Calculated properties

We ran DFT (r2SCAN) on a (10-10)-oriented surface of MgO8Zn7 (space group P3m1) (outermost layer Zn2O2, subsurface Zn2O2 and Zn2O2, from the bulk band edges) and found that its ionization energy is 6.33 eV.
When an Y dopant on a Th site (Y(Th)) in thorium nitride iodide (ThNI) (space group P4/nmm) (at the chemical potential limit most favorable to the defect) is calculated with r2SCAN+rVV10 with HSE06 band edges (remark: further charges may be stable), the defect formation energy with E_F halfway between the VBM and CBM is 0.15 eV.
We ran r2SCAN with HSE06 band edges on a N dopant on a S site (N(S)) in sodium tetrasulfide (NaS2) (space group I-42d) (Wyckoff 16e, x = 0.12, y = 0.65, z = 0.65) and found that its ε(+/0) − E_v is 0.80 eV, its E_c − ε(+/0) is 2.29 eV, its ε(0/−) − E_v is 1.98 eV and its E_c − ε(0/−) is 1.11 eV.
We ran DFT (r2SCAN) on a (110)-oriented surface of Ga2MgSc2 (space group P4/mbm) (outermost layer 2 Mg, subsurface Sc and, on the other side, outermost layer Sc, subsurface Ga) and found that its averaged surface energy E_surf is 1.48 J m-2 and its average isotropic surface stress (positive = tensile) is 0.4 N/m.
When a statistically disordered mixed crystal of Mg0.514Hg0.486Te (space group F-43m) is calculated with r2SCAN+rVV10, the average Hg–Te bond length is 2.83 Å and the average Mg–Te bond length is 2.78 Å.
We ran DFT (r2SCAN) on Gd2O5Zr (space group Cmcm) and found that its volume per atom is 16.2 Å³ per atom.
When a (101)-oriented surface of Fe7Si (space group I4/mmm) (outermost layer Fe, subsurface Si) is calculated with DFT (r2SCAN), the E_vac − E_F is 4.14 eV.
When an As dopant on a Se site (As(Se)) in Pd3Se8Ta2 (space group Pbam) (Wyckoff site 4g, x = 0.03, y = 0.84, z = 0, growth conditions minimizing the defect's E_form) is calculated with r2SCAN with HSE06 band edges, the defect formation energy with E_F halfway between the VBM and CBM is 1.12 eV.
We ran r2SCAN+rVV10 with HSE06 band edges on a Mg dopant on a Ga site (Mg(Ga)) in luzonite-type As4GaIn3 (space group P-43m) and found that its ε(0/−) − E_v is 0.03 eV and its E_c − ε(0/−) is 0.55 eV.
When a F dopant on a Te site (F(Te)) in Cd4MgTe5 (space group I-4m2) (Wyckoff 4f, x = 0, y = 0.5, z = 0.05, most favourable chemical potentials for this defect) is calculated with r2SCAN+rVV10 with HSE06 band edges, the ΔE_f(q = +1) with the Fermi energy at the VBM is 0.63 eV, the ΔE_f(q = 0) with the Fermi energy at the VBM is 2.39 eV and the ΔE_f(q = -1) with the Fermi energy at the VBM is 3.31 eV.
We ran hybrid DFT (HSE06) on a statistically disordered mixed crystal of Mg0.625Ni0.375MoO4 (space group P2/c) and found that its calculated energy gap is 3.57 eV.
When a statistically disordered mixed crystal of InAs0.111P0.889 (space group F-43m) is calculated with hybrid DFT (HSE06), the calculated energy gap is 1.30 eV.